According to r2SCAN ΔSCF on r2SCAN+rVV10 geometries, a C atom (bonded to 3 H and O) of intact adsorbed Hf(MeCp)2Me(OMe) on dried amorphous SiO2, with strained, exposed Si and 1.4 free OH per nm² (coverage 0.69 per nm²) (remark: not checked against measurements; one small patch, and a learned potential made the glass; the surface is metastable, as it has a lower form) has a core-level C 1s binding-energy shift (relative to C bonded to 3 H and O in gaseous Hf(MeCp)2Me(OMe)) of 0.19 eV, an initial-state part of the C 1s shift (relative to C bonded to 3 H and O in gaseous Hf(MeCp)2Me(OMe)) of 0.85 eV and a final-state (screening) part of the C 1s shift (relative to C bonded to 3 H and O in gaseous Hf(MeCp)2Me(OMe)) of -0.66 eV.